HSE predicts that Sr2RuHgO6 (space group C2/m, monoclinic) (on the lattice of Sr2RuZnO6) has a magnetic moment per atom of 0.2 Bohr magnetons per atom.
LDA gives LaZnSi (space group P6_3/mmc, hexagonal) a formation enthalpy of -0.7 eV/atom.